First-principles data

HCHO adsorbed on Ru(0001) precovered with 1.3 cod per nm², 1.59 nm² cell, cod: 1,5-cyclooctadiene | RPBE//rev-vdW-DF2 (remark: the same calculation in rev-vdW-DF2 missed its lab check on clean surfaces; the clean surface's cell may differ in width) | change in adsorption energy from the clean surface (positive if weaker) 0.02 eV